compound  space group  system  method  result
rhombohedral ordered Sc0.8In0.2N  R-3m  -  LDA  lattice parameter a 3.173 Å; lattice constant c 38.51 Å; density 5.411 g/cc; mean nearest-neighbour distance 2.226 Å; shortest bond length from Sc to its first coordination sphere 2.205 Å; largest Sc–ligand distance in the first coordination shell 2.235 Å
Cr3GaB4  Pmmm  +2.4% biaxial strain in the (001) plane  PBE+rVV10L  electronic density of states near the Fermi level (within about 0.2 eV) 0.596 states/eV per atom; strain energy 15.14 meV atom⁻¹; ⟨σ_∥⟩ (tension positive) 11.29 GPa
rhombohedral LaPb2TaO6  R3  -  PBE  calculated VBM–CBM gap 2.42 eV
orthorhombic Ba2CaFeO4  Pmmm  -  PBEsol  density 5.378 g/cc; mean nearest-neighbour distance 2.167 Å; lattice parameter a 3.734 Å; cell length b 4.309 Å; lattice constant c 8.340 Å; average distance from the Ba site to its 8 nearest neighbors 2.826 Å